DFT results

PBE0-D3(BJ)/SMD//B3LYP-D4 with no outer waters gives the aqueous conversion of [SnCl2(H2O)2] (seesaw, singlet) to [SnCl2(H2O)] (trigonal pyramidal, singlet) (H₂O(l) used to balance the equation) (remark: not checked against measurements) a standard Gibbs energy change at 25 °C of -3.5 kJ/mol.

ωB97M-V/SMD//B3LYP-D4 with no outer waters predicts that the aqueous conversion of [TiO(C2F3O2)(OH)(H2O)3] (distorted octahedral, singlet, ligand bound by 1 carboxyl O) to [Ti(C2F3O2)(OH)3(H2O)2] (octahedral, singlet, ligand bound by 1 carboxyl O) (balanced by liquid water; ligand, in any protonation state: trifluoroacetate) (remark: not checked against measurements) has a standard Gibbs energy change at 25 °C of -10.6 kJ/mol.

LC-ωPBE-D3(BJ)/SMD//B3LYP-D4 with no outer waters predicts that the aqueous conversion of [CrCl2(H2O)3] (square pyramidal, quintet) to [CrCl2(H2O)2] (square planar, quintet) (balanced by liquid water) (remark: not checked against measurements) has a standard Gibbs energy change at 25 °C of 0.2 kJ/mol.

ωB97M-V/SMD//B3LYP-D4 with no outer waters gives the aqueous conversion of [Ni(C2F3O2)(H2O)5]⁺ (octahedral, triplet, ligand bound by 1 carboxyl O) to [Ni(C2F3O2)(H2O)4]⁺ (octahedral, triplet, ligand bound by 2 carboxyl O) (balanced by liquid water; ligand, in any protonation state: trifluoroacetate) (remark: not checked against measurements) a standard Gibbs energy change at 25 °C of 19.7 kJ/mol.

ωB97M-V/SMD//B3LYP-D4 with no outer waters predicts that the aqueous conversion of [Ru(C2H7O7P2)(H2O)5]²⁺ (octahedral, doublet, ligand bound by 1 phosphoryl O, protonated at alcohol O and phosphoryl O ×3) to [Ru(C2H7O7P2)(H2O)4]²⁺ (octahedral, doublet, ligand bound by 1 alcohol OH and 1 phosphoryl O, protonated at coordinated alcohol O and phosphoryl O ×3) (balanced by liquid water; ligand, in any protonation state: 1-hydroxyethane-1,1-diphosphonate) (remark: not checked against measurements) has a standard Gibbs energy change at 25 °C of 9.8 kJ/mol.

PBE0-D3(BJ)/SMD//B3LYP-D4 with no outer waters gives the aqueous conversion of [Fe(CN)2(H2O)4] (octahedral, quintet, ligand bound by 2 C) to [Fe(CN)2(H2O)3] (trigonal bipyramidal, quintet, ligand bound by 2 C) (balanced by liquid water; ligand, in any protonation state: cyanide) (remark: not checked against measurements) a standard Gibbs energy change at 25 °C of -8.5 kJ/mol.

PBE0-D3(BJ)/SMD//B3LYP-D4 with no outer waters gives the aqueous conversion of [Hf(HPO4)(OH)3(H2O)2]⁻ (distorted octahedral, singlet, ligand bound by 1 phosphoryl O, protonated at phosphoryl O) to [Hf(HPO4)(OH)3(H2O)]⁻ (octahedral, singlet, ligand bound by 2 phosphoryl O, protonated at phosphoryl O) (balanced by liquid water; ligand, in any protonation state: phosphate) (remark: not checked against measurements) a standard Gibbs energy change at 25 °C of 5.4 kJ/mol.

PBE0-D3(BJ)/SMD//B3LYP-D4 with no outer waters predicts that the aqueous conversion of [Zn(NH3)(H2O)5]²⁺ (octahedral, singlet) to [Zn(NH3)(H2O)3]²⁺ (tetrahedral, singlet) (balanced by liquid water) (remark: not checked against measurements) has a standard Gibbs energy change at 25 °C of 13.9 kJ/mol.

ωB97M-V/SMD//B3LYP-D4 with no outer waters predicts that the aqueous conversion of [Cu(SO3)(H2O)3] (square pyramidal, doublet, ligand bound by 2 O) to [Cu(SO3)(H2O)4] (trigonal bipyramidal, doublet, ligand bound by 1 S) (balanced by liquid water; ligand, in any protonation state: sulfite) (remark: not checked against measurements) has a standard Gibbs energy change at 25 °C of 24.8 kJ/mol.

ωB97M-V/SMD//B3LYP-D4 with no outer waters gives the aqueous conversion of [AgI(H2O)] (linear, singlet) to [AgI(H2O)2] (T-shaped, singlet) (H₂O(l) used to balance the equation) (remark: not checked against measurements) a standard Gibbs energy change at 25 °C of 1.5 kJ/mol.

r²SCAN-D4/SMD//B3LYP-D4 with no outer waters gives the aqueous conversion of [Fe(C2H3O3)(H2O)4]²⁺ (octahedral, sextet, ligand bound by 1 alcohol O and 1 carboxyl O, protonated at carboxyl O) to [Fe(C2H3O3)(H2O)5]²⁺ (octahedral, sextet, ligand bound by 1 alcohol O, protonated at carboxyl O) (balanced by liquid water; ligand, in any protonation state: glycolate) (remark: not checked against measurements) a standard Gibbs energy change at 25 °C of 8.8 kJ/mol.

ωB97M-V/SMD//B3LYP-D4 with no outer waters predicts that the aqueous conversion of [MoCl3(OH)(H2O)2] (octahedral, triplet) to [MoCl3(OH)(H2O)2] (octahedral, singlet) (remark: not checked against measurements) has a standard Gibbs energy change at 25 °C of 68.4 kJ/mol.

PBE0-D3(BJ)/SMD//B3LYP-D4 with no outer waters predicts that the aqueous conversion of [MnCl4(H2O)2]⁻ (octahedral, quintet) to [MnCl4(H2O)]⁻ (square pyramidal, quintet) (H₂O(l) used to balance the equation) (remark: not checked against measurements) has a standard Gibbs energy change at 25 °C of -5.9 kJ/mol.

LC-ωPBE-D3(BJ)/SMD//B3LYP-D4 with no outer waters gives the aqueous conversion of [Ti(H2NSO3)(OH)3(H2O)2] (distorted octahedral, singlet, ligand bound by 1 amide N) to [Ti(H2NSO3)(OH)3(H2O)2] (octahedral, singlet, ligand bound by 1 sulfuryl O) (ligand, in any protonation state: sulfamate) (remark: not checked against measurements) a standard Gibbs energy change at 25 °C of -8.9 kJ/mol.

ωB97M-V/SMD//B3LYP-D4 with 12 explicit outer waters and a learned potential's vibrations predicts that the aqueous conversion of [Hf(C3H4O3)(OH)2(H2O)3] (pentagonal bipyramidal, singlet, ligand bound by 1 alcohol O and 1 carboxyl O) to [Hf(C3H4O3)(OH)2(H2O)2] (octahedral, singlet, ligand bound by 1 alcohol O and 1 carboxyl O) (balanced by liquid water; ligand, in any protonation state: L-lactate) (remark: not checked against measurements; unsure by about 10 kJ/mol) has a standard Gibbs energy change at 25 °C of 4.0 kJ/mol.

ωB97M-V/SMD//B3LYP-D4 with 12 explicit outer waters and a learned potential's vibrations predicts that the aqueous conversion of [Sr(H2O)9]²⁺ (capped square antiprismatic, singlet) to [Sr(H2O)7]²⁺ (capped trigonal prismatic, singlet) (H₂O(l) used to balance the equation) (remark: not checked against measurements; unsure by about 10 kJ/mol) has a standard Gibbs energy change at 25 °C of 7.0 kJ/mol.

r²SCAN-D4/SMD//B3LYP-D4 with no outer waters gives the aqueous conversion of [CdCl2(OH)(H2O)2]⁻ (trigonal bipyramidal, singlet) to [CdCl2(OH)(H2O)]⁻ (tetrahedral, singlet) (H₂O(l) used to balance the equation) (remark: not checked against measurements) a standard Gibbs energy change at 25 °C of 0.8 kJ/mol.

ωB97M-V/SMD//B3LYP-D4 with no outer waters gives the aqueous conversion of [Co(HO2)2(H2O)3] (trigonal bipyramidal, quartet, ligand bound by 2 O, protonated at O ×2) to [Co(HO2)2(H2O)4] (octahedral, quartet, ligand bound by 2 O, protonated at O ×2) (balanced by liquid water; ligand, in any protonation state: peroxide) (remark: not checked against measurements) a standard Gibbs energy change at 25 °C of 4.4 kJ/mol.

r²SCAN-D4/SMD//B3LYP-D4 with no outer waters predicts that the aqueous conversion of [Fe(C3H3O4)(H2O)5]²⁺ (octahedral, sextet, ligand bound by 1 carboxyl O, protonated at carboxyl O) to [Fe(C3H3O4)(H2O)4]²⁺ (octahedral, sextet, ligand bound by 2 carboxyl O, protonated at carboxyl O) (balanced by liquid water; ligand, in any protonation state: malonate) (remark: not checked against measurements) has a standard Gibbs energy change at 25 °C of 0.6 kJ/mol.

r²SCAN-D4/SMD//B3LYP-D4 with no outer waters gives the aqueous conversion of [Y(C2H5O7P2)(OH)(H2O)6]⁻ (dodecahedral, singlet, ligand bound by 1 phosphoryl O, protonated at alcohol O and phosphoryl O) to [Y(C2H5O7P2)(OH)(H2O)4]⁻ (dodecahedral, singlet, ligand bound by 3 phosphoryl O, protonated at alcohol O and phosphoryl O) (balanced by liquid water; ligand, in any protonation state: 1-hydroxyethane-1,1-diphosphonate) (remark: not checked against measurements) a standard Gibbs energy change at 25 °C of -11.2 kJ/mol.

LC-ωPBE-D3(BJ)/SMD//B3LYP-D4 with no outer waters gives the aqueous conversion of [Co(H3SiO4)2(H2O)4] (octahedral, quartet, ligand bound by 2 O, protonated at O ×6) to [Co(H3SiO4)2(H2O)3] (trigonal bipyramidal, quartet, ligand bound by 2 O, protonated at O ×6) (balanced by liquid water; ligand, in any protonation state: silicate) (remark: not checked against measurements) a standard Gibbs energy change at 25 °C of -3.5 kJ/mol.

PBE0-D3(BJ)/SMD//B3LYP-D4 with no outer waters gives the aqueous conversion of [Cu(C3H5NO2S)(H2O)3] (square pyramidal, doublet, ligand bound by 1 amine N and 1 thiol S) to [Cu(C3H5NO2S)(H2O)2] (square planar, doublet, ligand bound by 1 amine N and 1 thiol S) (balanced by liquid water; ligand, in any protonation state: L-cysteinate) (remark: not checked against measurements) a standard Gibbs energy change at 25 °C of 6.2 kJ/mol.

ωB97M-V/SMD//B3LYP-D4 with no outer waters predicts that the aqueous conversion of [Cu(C4H3O6)(H2O)3]⁻ (square pyramidal, doublet, ligand bound by 1 alcohol O and 1 carboxyl O, protonated at alcohol O) to [Cu(C4H3O6)(H2O)2]⁻ (square planar, doublet, ligand bound by 1 alcohol O and 1 carboxyl O, protonated at alcohol O) (balanced by liquid water; ligand, in any protonation state: L-tartrate) (remark: not checked against measurements) has a standard Gibbs energy change at 25 °C of -1.5 kJ/mol.

LC-ωPBE-D3(BJ)/SMD//B3LYP-D4 with no outer waters gives the aqueous conversion of [MoF(OH)4(H2O)]⁻ (distorted octahedral, triplet) to [MoF(OH)4]⁻ (trigonal bipyramidal, triplet) (H₂O(l) used to balance the equation) (remark: not checked against measurements) a standard Gibbs energy change at 25 °C of -15.1 kJ/mol.